First-principles data

Calculations on the B–Ge complex (B_C–Ge_Si) in 4H-silicon carbide (space group P6_3mc) (charge-state-specific ground-state geometry) with HSE06 (remark: the spin is unsure; not checked against measurements) yield a lowest diagonal component of the elastic dipole tensor in its principal axes, for charge state +1 and a Fermi level at the valence band edge (positive if it swells the crystal) of 7.9 eV, a P_2 (principal elastic dipole components ordered P_1 ≤ P_2 ≤ P_3, positive = expansive), q = +1, E_F = E_VBM of 9.2 eV and a P_max(q = +1, E_F = E_VBM), largest eigenvalue of the elastic dipole tensor (positive = expansion) of 14.6 eV.